Simulation summary

beta-ZrSi (+2.4% uniaxial strain along [010], other dimensions held) was studied in DFT (PBEsol), where its average DOS within approximately ±0.2 eV of the Fermi level equals 0.287 states/eV per atom, its average v_F equals 5.062 10⁵ m/s, its strain energy E_s equals 10.04 meV/atom and its σ_uniaxial (tensile > 0) equals 7.534 GPa.